Computed values

Calculations on Nb2Mn3Ge (R-3m) with r2SCAN yield a shear modulus G of 106 GPa, an elastic modulus (E) of 249 GPa, a Poisson's ratio of 0.17, a crystallographic density D$_x$ of 7.95 g/cc, a bulk modulus (K) of 127 GPa and a universal anisotropy of 0.02.